Within phonons alone in r²SCAN, at 300 K, SrPdSb in P-6m2 is found to have an electronic mean free path ℓ at room temperature calculated with r²SCAN of 7.8 nm.
SrSnP in P4/nmm was studied in phonons alone in r²SCAN, at 300 K, where its electronic mean free path ℓ at room temperature calculated with r²SCAN equals 5.8 nm.